Simulation summary

According to r2SCAN, Zr2VZn [P4/mmm] has a ⟨ε_2^inter⟩ (800–2500 nm) of 35.
According to r2SCAN, Y3Rh4P4 [#71] has a ⟨ε_2^inter⟩ (800–2500 nm) of 24.
According to r2SCAN, CuSeS [#31] has a ⟨ε_2^inter⟩ (800–2500 nm) of 11.
At the r2SCAN level, Dy2PtAl6Si4 [#166] shows a ⟨ε_2^inter⟩ (800–2500 nm) of 18.
According to r2SCAN, La3ScSn2 [#71] has a ⟨ε_2^inter⟩ (800–2500 nm) of 23.
At the r²SCAN+rVV10 level, LaMgBi2 [#129] shows a ⟨ε_2^inter⟩ (800–2500 nm) of 20.
According to r2SCAN, Y2Pd3 [#64] has a ⟨ε_2^inter⟩ (800–2500 nm) of 34.
At the r2SCAN level, Ti5RhIr6 [#71] shows a ⟨ε_2^inter⟩ (800–2500 nm) of 38.
According to r2SCAN, BaPtAl4 [#51] has a ⟨ε_2^inter⟩ (800–2500 nm) of 27.
At the r2SCAN level, B82-Zr2Al shows a ⟨ε_2^inter⟩ (800–2500 nm) of 24.
According to r2SCAN, Ti3ReRh2 [P4/mmm] has a ⟨ε_2^inter⟩ (800–2500 nm) of 30.
According to r2SCAN, Rh6IrPt5 [#71] has a ⟨ε_2^inter⟩ (800–2500 nm) of 68.